Compound	Case	Method	Remark	ΔWF upon coating [eV]
pristine (100) facet of Cu	ordered monolayer of the phosphonic acid C2H7O3P (R-PO(OH)2 → RPO3H* + ½ H2, R = ethyl), coverage 5.26 molecules nm⁻², 2 per surface cell	r2SCAN+rVV10 on rev-vdW-DF2 geometries	this kind of calculation missed its lab check; such changes were mostly too negative; a proton has passed between the heads, so the equation gives their average form	-0.91